Simulation summary

| formula | symmetry | case | functional | remark | ²⁵Mg quadrupolar coupling constant CQ [MHz] | Voronoi spin population of the atom [electrons] |
|---|---|---|---|---|---|---|
| MgO (magnesium oxide) | Fm-3m, #225 | S substituting for O, charge +3, spin 1/2, about C1 symmetry, nucleus: Mg with 5 O at 1.91 to 2.17 Å and 1 S at 2.35 Å, 2.35 Å from the atom with the most spin | r2SCAN on HSE06 geometries | this charge is never the stable one | -5.06 | 0.011 |